ordered LaIn$_{0.5}$Ga$_{5.5}$ (Cm)
functional: GGA-PBEsol
remark: doubtful: the cell and its end members may not have kept one structure
energy relative to the composition-weighted average of LaIn$_6$ and LaGa$_6$ in their P4/nbm forms: 1.219 meV atom⁻¹